Simulation summary

compound  space group  system  method  remark  result
MgB9N  R-3m, rhombohedral  (0001) surface plane, terminated by Mg over 3 B  r²SCAN  -  surface energy γ 2.89 J m-2
BaZn2As2O8  P2_1/c, monoclinic  Li_Zn defect, site 4e at 0.43 0.08 0.72  r2SCAN with HSE06 band edges  further charges may be stable  free-to-bound emission linewidth at 300 K (electron capture in charge state 0) 0.74 eV
Al2Se3  Cc, monoclinic  N_Se defect, site 4a at 0.16 0.08 0.38, in the growth that favours it most  r2SCAN+rVV10 with HSE06 band edges  further charges may be stable  defect formation energy of the 0 charge state for EF at the valence band edge 1.91 eV; defect formation energy of the -1 charge state for EF at the valence band edge 2.54 eV
wurtzite CdSe  P6_3mc, hexagonal  V_Cd defect  r2SCAN+rVV10 with HSE06 band edges  further charges may be stable  free-to-bound emission linewidth at 300 K (electron capture in charge state -1) 0.34 eV
triple perovskite Nb2NiBa3O9  -  (10-11) surface plane, terminated by a half-occupied layer of NiO2 over BaO, from the bulk band edges  HSE  -  IP 6.26 eV
CdCu2SiSeS3  Cm, monoclinic  P_Si defect  r2SCAN with HSE06 band edges  -  transition level ε(1+/0) measured from the VBM 1.59 eV; donor ionization energy (1+/0) 0.49 eV; acceptor ionization energy (0/1−) 1.68 eV; transition level ε(0/1−) measured down from the CBM 0.41 eV
SnBe2SiAs4  I-4, tetragonal  (110) surface plane, terminated by BeSnAs2 over As, from the bulk band edges  HSE  -  IP 5.26 eV
AlIn3As4  P-43m, cubic  (100) surface plane, terminated by a half-occupied layer of In over 2 As  r2SCAN+rVV10  -  mean in-plane tensile surface stress 0.4 N/m